Calculated properties

HSE06 predicts that a (100)-oriented surface of tetragonal yttrium scandium nitride YScN<sub>2</sub> (space group P4/nmm) (10.1 Å slab) has an ionization energy of 3.56 eV.

HSE06@PBE predicts that cubic RePbBaNaO<sub>6</sub> (space group F-43m) has a calculated band gap of 3.45 eV.

PBE predicts that a (11-20) thin film of Ge<sub>3</sub>C (thickness ≈ 7 Å, Sn substituted for the outermost Ge) has an electron affinity of 4.13 eV.

PBEsol gives tetragonal tin antimonide SnSb (space group I-4m2) a density of states within about 0.2 eV of the Fermi level of 0.520 states/eV per atom.

PBE gives a neutral gallium-site vacancy in trigonal scandium gallium nitride Sc<sub>2</sub>GaN<sub>3</sub> (space group P-3m1) (24 atoms/cell) a mean outward shift of the defect site's first shell of neighbours of 0.117 Å and a largest shift of a host atom of 0.117 Å.

revTPSS predicts that germanium incorporated on the arsenic sublattice in omeiite (OsAs<sub>2</sub>) (substituted fraction x = 1/16) (remark: doubtful: it includes the strain energy of another functional's geometry) has a substitution energy of 0.82 eV.

PBEsol predicts that a neutral C-on-Si antisite (site 1 of 2) in NbSi2C3 (space group P3m1) (24-atom cell, from the pure elements) has a formation energy of 3.67 eV.

PBE predicts that NaCu4Sb2 (space group R-3m) has a volume of 19.5 Å³ per atom.

PBEsol gives a (110)-oriented surface of tetragonal Rb<sub>4</sub>HCl<sub>3</sub> (space group P4/mmm) (6.5 Å slab) a surface energy of 0.11 J/m².

LAK gives a (100)-oriented surface of rutile GeO<sub>2</sub> (4.4 Å slab) (remark: doubtful: it includes the strain energy of another functional's geometry) a surface energy of 1.15 J/m².

PBE gives ZrWCS (space group P-6m2) a density of states within about 0.4 eV of the Fermi level of 0.428 states/eV per atom.

PBE gives monoclinic GaAlTaScSi<sub>2</sub> (space group C2) a density of states within about 0.4 eV of the Fermi level of 0.641 states/eV per atom and an energy of mixing from ScTaGa2Si2 and ScTaAl2Si2 in the C2 structure of 2.527 meV/atom.